Calculated properties

Within hybrid DFT (HSE06), Al3 As1 Ga4 P6 (R3m) (+0.5% isotropic strain within the (10-10) plane) is found to have a theoretical band gap of 2.02 eV.

Within rev-vdW-DF2, Cu2 Mo1 Se4 (I-42m) is found to have a photon energy at which the absorption coefficient reaches 10 μm⁻¹ of 1.448 eV, a spectral reflectance at 589 nm of 40.02 %, a real part of the complex refractive index at 589 nm of 3.785, a 589 nm extinction coefficient of 1.531, a real part of the complex refractive index at 193 nm of 2.124 and a 193 nm extinction coefficient of 1.445.